Simulation summary

When gaseous Ru(cod)(CO)3 (name: tricarbonyl(1,5-cyclooctadiene)ruthenium) is calculated with G0W0@ωB97X-D3(BJ)//ωB97X-D3(BJ) (remark: not checked against measurements), the binding energy of occupied level 25 (counted from the highest, with levels of like energy grouped) is 18.6 eV, the binding energy of occupied level 26 (counted from the highest, with levels of like energy grouped) is 19.7 eV, the binding energy of occupied level 27 (counted from the highest, with levels of like energy grouped) is 21.6 eV, the binding energy of occupied level 28 (counted from the highest, with levels of like energy grouped) is 22.3 eV, the binding energy of occupied level 29 (counted from the highest, with levels of like energy grouped) is 24.5 eV and the binding energy of occupied level 30 (counted from the highest, with levels of like energy grouped) is 26.2 eV.
We ran r2SCAN with half a core hole on an O atom (neighbours Zn at 2.01 Å (which has 3 O), In at 2.12 Å (5 O), In at 2.15 Å (6 O), In at 2.30 Å (6 O); 2.71 Å from the defect) at an O vacancy (charge 0; the missing O was bonded to 2 In, 1 Ga and 1 Zn; nearest metals Zn at 1.6 Å, Ga at 1.7 Å, In at 2.4 Å, In at 2.6 Å and In at 3.5 Å) in non-crystalline In–Ga–Zn oxide with [In]:[Ga]:[Zn] = 2:3:1 (broadening = 1 eV, energy calibrated to expt. ZnO peak) (remark: not checked against measurements; a learned potential made the glass) and found that its peak cross-section of the O K-edge absorption (1st of 3 peaks) is 1.22 Mb, its peak cross-section of the O K-edge absorption (2nd of 3 peaks) is 0.93 Mb and its peak cross-section of the O K-edge absorption (3rd of 3 peaks) is 0.47 Mb.
We ran r2SCAN-D4/SMD//B3LYP-D4 on Ge–Si oxidation by HO$_2$⁻(aq) in SiGe modeled as the Ge(SiH$_3$)(OH)F-SiH$_3$ cluster (microsolvated by 3 additional H2O, c(etchant) = 1 mol/L, oxidation in multiple steps) (remark: this method missed its lab check) and found that its Gibbs energy of the reactant complex relative to the separated reactants (25 °C) is -8.2 kJ/mol, its Gibbs energy of the first intermediate relative to the separated reactants (with the bond whole, 25 °C) is -15.7 kJ/mol, its Gibbs energy of the second intermediate relative to the separated reactants (with the bond broken and nothing in its place, 25 °C) is -22.7 kJ/mol, its Gibbs energy of the third transition state relative to the separated reactants (Ge-O forms, O-O breaks and H transfer, 25 °C) is -18.1 kJ/mol and its Gibbs energy of the product complex relative to the separated reactants (25 °C) is -481.9 kJ/mol.
When the band of the O-H stretch of hydrogen-bonded OH bonded to Si (one mode per cell) at the reacting site before the step Hf-O-H* + Ti(OMe)4 → Hf-O-Ti(OMe)3* + MeOH (earlier: HfCl4 binds at O-H and loses Cl as HCl, then H2O replaces the grafted group's Cl with OH, releasing HCl (three times)) on OH-terminated α-cristobalite SiO$_2$(101) with 4.9 single Si-OH groups per nm² (1.6 nm² surface cell) is calculated with r2SCAN+rVV10 (remark: such values missed their lab check in r2SCAN+rVV10; rough for a hydrogen-bonded group), the anharmonic wavenumber (Morse estimate) is 3090 cm-1.
When a Ga dangling bond with three N back-bonds where Ge replaces the Ga, near the SiO$_2$/GaN interface on the polar faces (depth 0.6 Å in the GaN, Ga-polar (0001) face against SiO$_2$, interface 1) is calculated with HSE06 (remark: one site in one model; the defect moves or rebonds away from this site; this method missed its lab check), the transition level above valence band of GaN (+2/+1) is 1.21 eV.
We ran r2SCAN+rVV10 on the band of the antisymmetric C-H stretch of CH3 bonded to Si (6 modes per cell) at the reacting site after the step Ge-H* + SiMe3(NMe2) → Ge-SiMe3* + HNMe2 on Ge(111) with 100% of its topmost atoms present as Ge–H (one H each) (1.2 nm² surface cell) (remark: the product may have lower forms) and found that its harmonic wavenumber (intensity-weighted mean) is 3088 cm-1, its anharmonic wavenumber (Morse estimate) is 2960 cm-1 and its harmonic wavenumber with D in place of H is 2283 cm-1.
We ran r2SCAN ΔSCF on r2SCAN+rVV10 geometries on a Si atom (in SiH3; bonded to 3 H, and to S of the surface) of the adsorbed product of the step S-H* + SiH3(NiPr2) → S-SiH3* + HNiPr2 on zinc-blende ZnS(110), with one H2S for each top Zn, a third of them split into SH and H (coverage 0.82 per nm²) (remark: its lab check passed, but had no case like this; the surface is metastable, as it has a lower form; the product may have lower forms) and found that its core-level Si 2p3/2 binding energy (from the vacuum level of the adsorbate-free surface, calibrated to one measured line) is 105.47 eV.
When a Zn atom (bonded to 4 O at 1.96 to 2.05 Å) in amorphous Ga-Zn mixed oxide with a molar Ga-to-Zn ratio of 1:1 (pristine structure from quench run 5) is calculated with r2SCAN (remark: such values missed their lab check; a learned potential made the glass), the quadrupole coupling C_Q of ⁶⁷Zn is -12.9 MHz and the field-gradient asymmetry η is 0.39.
When Ir on Zn's site in MgZnO2 (Pmc21) (an ordered alloy) is calculated with DD-RSH-CAM, the distance from the Ir atom to its nearest neighbour, O (charge +3) is 1.82 Å, the displacement of the Ir atom from the lattice site (charge +3) is 0.30 Å, the distance from the Ir atom to its nearest neighbour, O (charge +2) is 1.92 Å, the displacement of the Ir atom from the lattice site (charge +2) is 0.32 Å, the distance from the Ir atom to its nearest neighbour, O (charge +1) is 2.05 Å and the displacement of the Ir atom from the lattice site (charge +1) is 0.28 Å.
We ran r2SCAN on an In atom (bonded to 6 O; to 5 O without the defect; 2.69 Å from the defect) at interstitial H (charge -1; as a hydroxyl; nearest metals In at 2.7 Å, In at 2.9 Å, Ga at 3.1 Å, Ga at 3.2 Å and In at 3.2 Å) in amorphous In-Ga-Zn oxide (In:Ga:Zn = 1:2:1) (remark: such values missed their lab check, which had only other elements; a learned potential made the glass; metals trap two of the electrons, and in HSE06 such forms are almost never as stable as charge +1; includes a lasting rearrangement of the glass) and found that its quadrupole coupling C_Q of ¹¹⁵In is -158 MHz and its field-gradient asymmetry η is 0.75.
We ran LDA on sphalerite-type GaN with Mg and Sn occupying 4.17% and 4.17% of the cation sublattice, respectively (zero external stress, random alloy modelled by one Ga$_{44}$Mg$_2$Sn$_2$N$_{48}$ SQS) (remark: the same calculation in HSE06 missed its lab check) and found that its theoretical band gap (counting any defect levels) is 1.40 eV.
When La migration by the vacancy mechanism in AuAl2 (Fm-3m) (on Al's site, paired with a vacancy of Al, rich limits set by the pure elements or spontaneous vacancies, ignoring other compounds) is calculated with r2SCAN (remark: this method missed its lab check; an upper bound; diffusion in real samples may be far faster), the activation energy of diffusion with equilibrium vacancies (Au-rich) is 0.77 eV and the activation energy of diffusion with equilibrium vacancies (Al-rich) is 1.49 eV.